First-principles data

We ran r2SCAN on Al2CeGe2 in P-3m1, #164 and found that its density ρ is 5.12 g/cc, its energy above the convex hull of competing phases is -33 meV atom⁻¹, its cohesive energy per atom is 4.29 eV per atom and its total DOS at the Fermi energy is 0.44 per eV per atom.
When GdOs2Al2B in P4/mmm is calculated with r2SCAN, the highest magnetic moment on any atom is 7.04 μ_B, the saturation magnetic polarisation J_s is 0.87 T, the absolute DOS spin polarization at E_F is 14 % and the energy by which FM order is favored over the best competing order is 4 meV per magnetic atom.
When the (11-21) surface of HfRh6SiP3 in P-6 is calculated with r2SCAN, the E_surf is 1.8 J/m^2.
We ran r2SCAN on Pd2ThY in Pmc2_1, #26 and found that its net magnetic moment μ is 0.0 μB/atom.
When Y8Al7CrO24 in P-1 is calculated with r2SCAN0, the calculated electronic band gap is 7.2 eV.
We ran r2SCAN on CsYF4 in Cmcm and found that its net magnetic moment μ is 0.0 μB/atom.
When Cu3FeSe4 in P-43m, #215 is calculated with r2SCAN, the highest magnetic moment on any atom is 3.09 μ_B, the saturation magnetic polarisation J_s is 0.21 T, the absolute DOS spin polarization at E_F is 94 % and the energy by which FM order is favored over the best competing order is 35 meV per magnetic atom.
We ran r2SCAN on CaO8Si3Zn in P-1, #2 and found that its net magnetic moment μ is 0.0 μB/atom.
When the Ga interstitial in γ-GeMg2O4 is calculated with a hydrogen-like model (on r2SCAN's band mass) (remark: a hydrogen-like estimate), the position of the defect's donor level below E_CBM is 0.07 eV.
When C2GaZr4 in Cmcm, #63 is calculated with r2SCAN+rVV10, the density ρ is 6.64 g/cc, the energy above the convex hull of competing phases is 30 meV atom⁻¹, the cohesive energy per atom is 6.90 eV per atom and the total DOS at the Fermi energy is 0.46 per eV per atom.
When Na4Se5U in I4/m, #87 is calculated with r2SCAN, the ΔH_f is -1.3 eV per atom.
We ran r2SCAN on the (112) surface plane of CeNi2Sn2 in P4/nmm, #129 and found that its E_surf is 1.2 J/m^2.
When sinhalite (AlBMgO4) is calculated with r2SCAN, the density ρ is 3.46 g/cc, the energy above the convex hull of competing phases is -12 meV atom⁻¹ and the cohesive energy per atom is 6.29 eV per atom. As measured, AlBMgO4 (Pnma) has a density of 3.465 g/cm³ (sinhalite, single crystal, golden-brown natural gem, lowest values found).
When the (001) surface plane of Ca3MgO8Sn2 in C2/c, #15 is calculated with r2SCAN, the IP is 4.7 eV.
We ran r2SCAN on the Li interstitial in HfNbO4 in I4_1md, #109 (remark: may include the filling of a band) and found that its Li–host binding energy for a single guest atom is 0.49 eV and its voltage on addition of one Li atom is 0.49 V.
When the (012) surface of Pd7Se2 in P21/c is calculated with r2SCAN, the E_ad of H using r²SCAN is -0.48 eV, the E_ad of S using r²SCAN is -0.80 eV and the hydrogen adsorption energy minus sulfur adsorption energy with the r2SCAN meta-GGA functional is 0.32 eV.